Within harmonic transition-state theory on RPBE//rev-vdW-DF2, CH2NCH* + O* → CH2NC* + OH* on Cu(111) is found to have a log10(k_f/s⁻¹) at 200 °C, per site at unit coverages of 7.8, a log10(k_f/s⁻¹) at 300 °C, per site at unit coverages of 8.8, a log10(k_f/s⁻¹) at 400 °C, per site at unit coverages of 9.6 and a 300 °C reverse rate constant per site at unit coverages, log10(k/s⁻¹) of 1.1.
Within harmonic transition-state theory on rev-vdW-DF2, the reaction RhCp(CO)2* + O* → RhCp(CO)* + CO2* on Rh(211) (remark: this method missed its lab check on barriers; a bond is so stretched that an adsorbate may be little more than its pieces; the saddle is only one stage's, and another may be higher; the barrier may be far too high, as the path may not begin at the reactant's lowest pose; DFT didn't follow the whole path) is found to have a log10(k_f/s⁻¹) at 200 °C, per site at unit coverages of -3.6, a log10(k_f/s⁻¹) at 300 °C, per site at unit coverages of -0.8 and a log10(k_f/s⁻¹) at 400 °C, per site at unit coverages of 1.2.
Within harmonic transition-state theory on rev-vdW-DF2, Co(CH3)Cl* + H* → CoCl* + CH4* on Co(0001) (remark: this method missed its lab check on barriers; the saddle is only one stage's, and another may be higher; DFT didn't follow the whole path) is found to have a log10(k_f/s⁻¹) at 200 °C, per site at unit coverages of 5.3, a log10(k_f/s⁻¹) at 300 °C, per site at unit coverages of 6.9, a log10(k_f/s⁻¹) at 400 °C, per site at unit coverages of 8.0 and a 300 °C reverse rate constant per site at unit coverages, log10(k/s⁻¹) of 6.4.
Within harmonic transition-state theory on r2SCAN+rVV10//rev-vdW-DF2, the reaction MoI4* + SiH3* → MoI3* + SiH3I* on the Si-terminated tetragonal MoSi2(112) surface (remark: the same calculation in rev-vdW-DF2 missed its lab check on barriers; a lower path, on which other bonds change too, may exist; no saddle, as the path falls straight to the products; further bonds break past the saddle) is found to have a log10(k_f/s⁻¹) at 200 °C, per site at unit coverages of 6.6, a log10(k_f/s⁻¹) at 300 °C, per site at unit coverages of 7.3, a log10(k_f/s⁻¹) at 400 °C, per site at unit coverages of 7.8 and a 300 °C reverse rate constant per site at unit coverages, log10(k/s⁻¹) of 2.2.
Within harmonic transition-state theory on rev-vdW-DF2, AlH3* → AlH2* + H* on Mo(110) (remark: this method missed its lab check on barriers) is found to have a log10 of the forward rate constant in s⁻¹ at 200 °C of 9.9, a log10 of the forward rate constant in s⁻¹ at 300 °C of 10.4, a log10 of the forward rate constant in s⁻¹ at 400 °C of 10.7, a 300 °C reverse rate constant per site at unit coverages, log10(k/s⁻¹) of 7.8 and a log₁₀ of the surface reaction probability per collision from the gas phase at 300 °C of 0.0.
Within harmonic transition-state theory on r2SCAN+rVV10//rev-vdW-DF2, surface decomposition of MoO2Cl2* to MoO2Cl* + Cl* on the Si termination of Mo5Si3(110) (remark: the same calculation in rev-vdW-DF2 missed its lab check on barriers; the barrier may be too low, as DFT didn't follow the whole path; it probably has a faster way to split) is found to have a log10 of the forward rate constant in s⁻¹ at 200 °C of 7.9, a log10 of the forward rate constant in s⁻¹ at 300 °C of 8.9, a log10 of the forward rate constant in s⁻¹ at 400 °C of 9.6, a 300 °C reverse rate constant per site at unit coverages, log10(k/s⁻¹) of 1.8 and a log₁₀ of the surface reaction probability per collision from the gas phase at 300 °C of 0.0.
Ta–ligand bond scission (Ta((CH3)3CN)(NH)* → Ta(NH)* + (CH3)3CN*) on the N termination of ε-TaN(10-11) was studied in harmonic transition-state theory on optB88-vdW//rev-vdW-DF2 (remark: the same calculation in rev-vdW-DF2 missed its lab check on barriers; the saddle has no imaginary mode on a rigid slab), where its log10 of the forward rate constant in s⁻¹ at 200 °C equals -2.0, its log10 of the forward rate constant in s⁻¹ at 300 °C equals 0.5, its log10 of the forward rate constant in s⁻¹ at 400 °C equals 2.2 and its 300 °C reverse rate constant per site at unit coverages, log10(k/s⁻¹) equals -0.4.
Within harmonic transition-state theory on r2SCAN+rVV10//rev-vdW-DF2, H transfer from adsorbed NH3 to adsorbed acac, giving Hacac* + NH2*, on Ru(10-15) (Hacac: acetylacetone (enol), acac: acetylacetonate) (remark: the same calculation in rev-vdW-DF2 missed its lab check on barriers) is found to have a log10(k_f/s⁻¹) at 200 °C, per site at unit coverages of 2.9, a log10(k_f/s⁻¹) at 300 °C, per site at unit coverages of 4.6, a log10(k_f/s⁻¹) at 400 °C, per site at unit coverages of 5.7 and a 300 °C reverse rate constant per site at unit coverages, log10(k/s⁻¹) of 5.7.
Within harmonic transition-state theory on rev-vdW-DF2, the reaction Co(CH3CH(CH3)NCHCNCH(CH3)CH3)(iPr-dad)* → Co(iPr-dad)* + CH3CH(CH3)NCHCNCH(CH3)CH3* on Si-terminated CoSi2(111) (iPr-dad: 1,4-diisopropyl-1,4-diazabutadiene) (remark: this method missed its lab check on barriers; close to its periodic image, so may depend on the cell's size; the barrier may be too low, as DFT didn't follow the whole path; the barrier may be far too high, as the path may not begin at the reactant's lowest pose; DFT didn't follow the whole path) is found to have a log10 of the forward rate constant in s⁻¹ at 200 °C of 4.6, a log10 of the forward rate constant in s⁻¹ at 300 °C of 6.0 and a log10 of the forward rate constant in s⁻¹ at 400 °C of 7.0.
Within harmonic transition-state theory on r2SCAN+rVV10//rev-vdW-DF2, surface decomposition of CH3N* to CH2N* + H* on the Al termination of Al3Ta(110) (remark: the same calculation in rev-vdW-DF2 missed its lab check on barriers) is found to have a log10 of the forward rate constant in s⁻¹ at 200 °C of 0.2, a log10 of the forward rate constant in s⁻¹ at 300 °C of 2.5, a log10 of the forward rate constant in s⁻¹ at 400 °C of 4.1 and a 300 °C reverse rate constant per site at unit coverages, log10(k/s⁻¹) of 11.1.
Within harmonic transition-state theory on r2SCAN+rVV10//rev-vdW-DF2, the reaction RhI3* → RhI2* + I* on Si-terminated MnP-type RhSi(011) (axes b < a < c) (remark: the same calculation in rev-vdW-DF2 missed its lab check on barriers) is found to have a log10 of the forward rate constant in s⁻¹ at 200 °C of 10.3, a log10 of the forward rate constant in s⁻¹ at 300 °C of 10.7, a log10 of the forward rate constant in s⁻¹ at 400 °C of 11.0, a 300 °C reverse rate constant per site at unit coverages, log10(k/s⁻¹) of 6.9 and a log₁₀ of the surface reaction probability per collision from the gas phase at 300 °C of 0.0.
the cleavage of adsorbed TiCl3 into adsorbed TiCl2 and one Cl adatom on the Si-terminated (021) face of TiSi2 in the C49 structure (lattice constants ordered a < c < b) was studied in harmonic transition-state theory on optB88-vdW//rev-vdW-DF2 (remark: the same calculation in rev-vdW-DF2 missed its lab check on barriers; the surface itself rearranges), where its log10 of the forward rate constant in s⁻¹ at 200 °C equals 8.4, its log10 of the forward rate constant in s⁻¹ at 300 °C equals 9.2, its log10 of the forward rate constant in s⁻¹ at 400 °C equals 9.7 and its 300 °C reverse rate constant per site at unit coverages, log10(k/s⁻¹) equals 8.6.
CH3CCH2(a) → CH2CCH2(a) + H(a) on the Si-terminated (112) face of the tetragonal polymorph of WSi2 was studied in harmonic transition-state theory on r2SCAN+rVV10//rev-vdW-DF2 (remark: the same calculation in rev-vdW-DF2 missed its lab check on barriers), where its log10 of the forward rate constant in s⁻¹ at 200 °C equals 0.2, its log10 of the forward rate constant in s⁻¹ at 300 °C equals 2.1, its log10 of the forward rate constant in s⁻¹ at 400 °C equals 3.4 and its 300 °C reverse rate constant per site at unit coverages, log10(k/s⁻¹) equals 2.0.
the decomposition of adsorbed cyclic CH(SiI2)CHCHCHCH to adsorbed cyclopentadienyl and adsorbed SiI2 on the silicon-terminated (011) surface of PtSi (axes ordered b < a < c) was studied in harmonic transition-state theory on rev-vdW-DF2 (remark: this method missed its lab check on barriers), where its log10 of the forward rate constant in s⁻¹ at 200 °C equals 2.4, its log10 of the forward rate constant in s⁻¹ at 300 °C equals 4.4, its log10 of the forward rate constant in s⁻¹ at 400 °C equals 5.8 and its 300 °C reverse rate constant per site at unit coverages, log10(k/s⁻¹) equals 8.2.
the reaction CO* → C* + O* on Al-terminated θ-CuAl2(001) precovered with 10.9 O per nm² (1.46 nm² cell) was studied in harmonic transition-state theory on r2SCAN+rVV10//rev-vdW-DF2 (remark: the same calculation in rev-vdW-DF2 missed its lab check on clean surfaces' barriers; the surface itself rearranges; the layer rearranges into a higher form than its reference, and a lower one may exist; an adsorbed state may be short-lived; the layer has a lower arrangement that the search missed; the saddle has no imaginary mode on a rigid slab; may include a further rebuilding of the surface; the saddle is mainly another motion than the bond's breaking), where its log10 of the forward rate constant in s⁻¹ at 200 °C equals 7.3, its log10 of the forward rate constant in s⁻¹ at 300 °C equals 8.3 and its log10 of the forward rate constant in s⁻¹ at 400 °C equals 8.9.
decomposition of adsorbed CHNH to adsorbed CH and adsorbed NH on Ni/Si-terminated NiSi(111) was studied in harmonic transition-state theory on rev-vdW-DF2 (remark: this method missed its lab check on barriers), where its log10 of the forward rate constant in s⁻¹ at 200 °C equals 3.0, its log10 of the forward rate constant in s⁻¹ at 300 °C equals 4.9, its log10 of the forward rate constant in s⁻¹ at 400 °C equals 6.2 and its 300 °C reverse rate constant per site at unit coverages, log10(k/s⁻¹) equals 0.5.
the elementary step CH3CHNCH3* → CH3CNCH3* + H* on the Si-terminated (011) surface of IrSi (axes b < a < c) was studied in harmonic transition-state theory on r2SCAN+rVV10//rev-vdW-DF2 (remark: the same calculation in rev-vdW-DF2 missed its lab check on barriers), where its log10 of the forward rate constant in s⁻¹ at 200 °C equals 9.4, its log10 of the forward rate constant in s⁻¹ at 300 °C equals 9.9, its log10 of the forward rate constant in s⁻¹ at 400 °C equals 10.2, its 300 °C reverse rate constant per site at unit coverages, log10(k/s⁻¹) equals 4.7 and its log₁₀ of the surface reaction probability per collision from the gas phase at 300 °C equals 0.0.
CCHCHCHCHO* + O* → CCHCHCHCO* + OH* on Ni(111) was studied in harmonic transition-state theory on RPBE//rev-vdW-DF2, where its log10(k_f/s⁻¹) at 200 °C, per site at unit coverages equals -0.8, its log10(k_f/s⁻¹) at 300 °C, per site at unit coverages equals 1.7, its log10(k_f/s⁻¹) at 400 °C, per site at unit coverages equals 3.5 and its 300 °C reverse rate constant per site at unit coverages, log10(k/s⁻¹) equals -0.2.
Within harmonic transition-state theory on r2SCAN+rVV10//rev-vdW-DF2, bond scission in MoO2(NH2)Br2* to give MoO2Br2* and NH2* on a β-Mo2N(001) slab terminated by Mo and N atoms (remark: the same calculation in rev-vdW-DF2 missed its lab check on barriers; further bonds break past the saddle) is found to have a log10 of the forward rate constant in s⁻¹ at 200 °C of 6.7, a log10 of the forward rate constant in s⁻¹ at 300 °C of 7.8, a log10 of the forward rate constant in s⁻¹ at 400 °C of 8.5 and a 300 °C reverse rate constant per site at unit coverages, log10(k/s⁻¹) of 2.4.
Within harmonic transition-state theory on RPBE//rev-vdW-DF2, CH2NH2* → CHNH2* + H* on Al/Ir-terminated IrAl(110) is found to have a log10 of the forward rate constant in s⁻¹ at 200 °C of 7.0, a log10 of the forward rate constant in s⁻¹ at 300 °C of 8.0, a log10 of the forward rate constant in s⁻¹ at 400 °C of 8.7 and a 300 °C reverse rate constant per site at unit coverages, log10(k/s⁻¹) of 2.6.
Within harmonic transition-state theory on optB88-vdW//rev-vdW-DF2, the reaction H2* + Cl* → HCl* + H* on Ir(111) precovered with 5.8 I per nm² (surface cell area 1.03 nm²) (remark: the same calculation in rev-vdW-DF2 missed its lab check on clean surfaces' barriers; an adsorbed state may be short-lived; only a state on top of the layer, and a chemisorbed one may have been missed) is found to have a log10(k_f/s⁻¹) at 200 °C, per site at unit coverages of 3.7, a log10(k_f/s⁻¹) at 300 °C, per site at unit coverages of 4.8 and a log10(k_f/s⁻¹) at 400 °C, per site at unit coverages of 5.6.
the reaction Al(N(CH3)2)2(Cp)* → Al(N(CH3)2)(Cp)* + N(CH3)2* on Al-terminated Al3Ti(110) was studied in harmonic transition-state theory on RPBE//rev-vdW-DF2, where its log10 of the forward rate constant in s⁻¹ at 200 °C equals 9.7, its log10 of the forward rate constant in s⁻¹ at 300 °C equals 10.3, its log10 of the forward rate constant in s⁻¹ at 400 °C equals 10.8, its 300 °C reverse rate constant per site at unit coverages, log10(k/s⁻¹) equals 3.0 and its log₁₀ of the surface reaction probability per collision from the gas phase at 300 °C equals -4.9.
Within harmonic transition-state theory on rev-vdW-DF2, the elementary step SiCl2N(C(CH3)(NCH3))(CH3)* → SiCl2* + Me-amd* on CsCl-structured RuSi(110) with mixed Ru/Si termination (Me-amd: N,N'-dimethylacetamidinate) (remark: this method missed its lab check on barriers) is found to have a log10 of the forward rate constant in s⁻¹ at 200 °C of 8.8, a log10 of the forward rate constant in s⁻¹ at 300 °C of 9.5 and a log10 of the forward rate constant in s⁻¹ at 400 °C of 10.0.
iodine transfer from adsorbed SiICH3 to the Si-terminated TiSi(210) surface (b < c < a setting) to form adsorbed SiCH3 was studied in harmonic transition-state theory on optB88-vdW//rev-vdW-DF2 (remark: the same calculation in rev-vdW-DF2 missed its lab check on barriers), where its log10 of the forward rate constant in s⁻¹ at 200 °C equals 11.0, its log10 of the forward rate constant in s⁻¹ at 300 °C equals 11.3, its log10 of the forward rate constant in s⁻¹ at 400 °C equals 11.6 and its 300 °C reverse rate constant per site at unit coverages, log10(k/s⁻¹) equals 13.1.
AlH(CH3)2F_ad → AlH(CH3)2_ad + F_ad on Al-terminated γ-TiAl (110) was studied in harmonic transition-state theory on optB88-vdW//rev-vdW-DF2 (remark: the same calculation in rev-vdW-DF2 missed its lab check on barriers), where its log10 of the forward rate constant in s⁻¹ at 200 °C equals 5.0, its log10 of the forward rate constant in s⁻¹ at 300 °C equals 6.2, its log10 of the forward rate constant in s⁻¹ at 400 °C equals 7.0 and its 300 °C reverse rate constant per site at unit coverages, log10(k/s⁻¹) equals 10.5.
Within harmonic transition-state theory on rev-vdW-DF2, the reaction SiBrI* → SiI* + Br* on Si-terminated TaSi2(10-12) (remark: this method missed its lab check on barriers) is found to have a log10 of the forward rate constant in s⁻¹ at 200 °C of 10.6, a log10 of the forward rate constant in s⁻¹ at 300 °C of 10.9, a log10 of the forward rate constant in s⁻¹ at 400 °C of 11.2 and a 300 °C reverse rate constant per site at unit coverages, log10(k/s⁻¹) of 4.1.
Within harmonic transition-state theory on RPBE//rev-vdW-DF2, surface decomposition of CH2NH2* to CHNH2* + H* on the Si termination of Mo3Si(110) is found to have a log10 of the forward rate constant in s⁻¹ at 200 °C of 2.8, a log10 of the forward rate constant in s⁻¹ at 300 °C of 4.5, a log10 of the forward rate constant in s⁻¹ at 400 °C of 5.7 and a 300 °C reverse rate constant per site at unit coverages, log10(k/s⁻¹) of 10.0.
the reaction Al(C2H5)I* → AlI* + C2H5* on Al/Sc-terminated Al3Sc(111) was studied in harmonic transition-state theory on rev-vdW-DF2 (remark: this method missed its lab check on barriers), where its log10 of the forward rate constant in s⁻¹ at 200 °C equals 0.1, its log10 of the forward rate constant in s⁻¹ at 300 °C equals 2.1, its log10 of the forward rate constant in s⁻¹ at 400 °C equals 3.6 and its 300 °C reverse rate constant per site at unit coverages, log10(k/s⁻¹) equals 5.9.
Within harmonic transition-state theory on r2SCAN+rVV10//rev-vdW-DF2, the bond scission of adsorbed CHCN that gives CH* and CN* on the Al-terminated (100) surface of RuAl (remark: the same calculation in rev-vdW-DF2 missed its lab check on barriers) is found to have a log10 of the forward rate constant in s⁻¹ at 200 °C of -6.9, a log10 of the forward rate constant in s⁻¹ at 300 °C of -3.5, a log10 of the forward rate constant in s⁻¹ at 400 °C of -1.1 and a 300 °C reverse rate constant per site at unit coverages, log10(k/s⁻¹) of 4.0.
Within harmonic transition-state theory on r2SCAN+rVV10//rev-vdW-DF2, the elementary step AlH(N(CH3)2)* → Al(N(CH3)2)* + H* over W(110) (remark: the same calculation in rev-vdW-DF2 missed its lab check on barriers) is found to have a log10 of the forward rate constant in s⁻¹ at 200 °C of 12.6, a log10 of the forward rate constant in s⁻¹ at 300 °C of 12.7, a log10 of the forward rate constant in s⁻¹ at 400 °C of 12.8 and a 300 °C reverse rate constant per site at unit coverages, log10(k/s⁻¹) of 9.8.